DFT results

Task: estimate the HISS result for Zn on Hf's site near the interface of amorphous HfO2 on amorphous InGa3Zn2O8 (1.3 Å into the amorphous HfO2 from interface 2, at a site bonded to 6 O) (remark: one site in one model; involves a charge at which the stack's own anions bond to each other; not converged with the cell's size; the same calculation in HSE06 missed its lab check).
Answer: Fermi level above the amorphous InGa3Zn2O8 VBM at which charge states +2 and -2 have equal formation energy 1.97 eV